KTaVCl7 (space group No. 131) by r2SCAN+rVV10 => density 3.64 g/cm³, energy above competing phases 67 meV/atom, cohesive energy 4.11 eV/atom
Hg3O2 (space group No. 14) by r2SCAN+rVV10 => density 11.48 g/cm³, cohesive energy 1.92 eV/atom
Rb3MnO3 (space group C2/m) by DFT (r2SCAN) => density 4.28 g/cm³, cohesive energy 3.62 eV/atom
TaIrBe (space group No. 62) by DFT-PBEsol => density 16.10 g/cm³, states at Fermi level 0.53 per eV per atom
pyrite-type SiP2 (space group Pa-3) by DFT (r2SCAN) => density 3.19 g/cm³, energy above competing phases 14 meV/atom, cohesive energy 3.96 eV/atom, states at Fermi level 0.12 per eV per atom
NaZnSb (space group No. 62) by DFT-PBE => density 4.81 g/cm³, energy above competing phases -87 meV/atom, cohesive energy 1.95 eV/atom
TaCoB2 (space group No. 62) by DFT-PBE => density 11.37 g/cm³, cohesive energy 7.05 eV/atom, states at Fermi level 0.42 per eV per atom
Ba3NiO5 (space group No. 140) by r2SCAN+U => density 5.98 g/cm³, energy above competing phases 68 meV/atom, states at Fermi level 0.32 per eV per atom
FeRuIr (space group P2/m) by DFT (r2SCAN) => density 14.41 g/cm³, cohesive energy 6.10 eV/atom, states at Fermi level 0.63 per eV per atom
MoRe4Al5 (space group No. 85) by DFT-PBE => density 11.13 g/cm³, energy above competing phases 1 meV/atom, cohesive energy 5.78 eV/atom, states at Fermi level 0.36 per eV per atom
K3VO4 (space group No. 36) by DFT (r2SCAN) => density 2.64 g/cm³, energy above competing phases 36 meV/atom, cohesive energy 4.66 eV/atom
Ni3US4 (space group No. 223) by DFT (r2SCAN) => density 6.99 g/cm³, energy above competing phases 29 meV/atom, cohesive energy 4.83 eV/atom, states at Fermi level 0.40 per eV per atom